crystal	symmetry	theory	result
YAg$_2$Sn$_2$	P4/nmm, tetragonal	r2SCAN	plasma frequency 4.09 eV; rms Fermi velocity 7.17 ×10⁵ m/s; resistivity times mean free path 23.1 ×10⁻¹⁶ Ω m²; lowest plasma frequency 1.65 eV; highest plasma frequency 4.87 eV; resistivity times mean free path along best axis 16.6 ×10⁻¹⁶ Ω m²
O3-NaCoO2	R-3m	r2SCAN+U	bulk modulus 159 GPa
K$_3$ScU$_2$Se$_6$	C2/m, monoclinic	r2SCAN+rVV10	net moment 0.50 μB per atom
Pd7AgGa2	I4/mmm	r2SCAN	absorption of a small sphere in water (400 to 700 nm) 19 μm²/μm³; absorption of a small sphere in water (700 to 1350 nm) 5.4 μm²/μm³
MgFeCoP$_2$	I$\bar{4}$m2, tetragonal	r2SCAN	elastic constant (C11) 314 GPa; elastic constant (C12) 113 GPa; elastic constant (C13) 90.9 GPa; elastic constant (C33) 311 GPa; elastic constant (C44) 74.7 GPa; elastic constant (C66) 125 GPa
CsMnIn$_2$Cl$_5$	I4/mcm, tetragonal	r2SCAN+U+rVV10	mean electron mass 0.78 electron masses
CuPH$_2$Se$_4$	P1, triclinic	r2SCAN	computed band gap 1.46 eV
La$_4$SbS$_3$	Pmmm, orthorhombic	r2SCAN+rVV10	interband ε2 (3 eV) 4.8; interband ε2 (5 eV) 5.2